Calculated properties

crystal	symmetry	functional	remark	energy of mixing from In2SbBi and Ga2SbBi in the I-42d structure [meV/atom]
Bi2 Ga3 In1 Sb2	C2	DFT (LDA)	doubtful: it includes the strain energy of another functional's geometry	5.906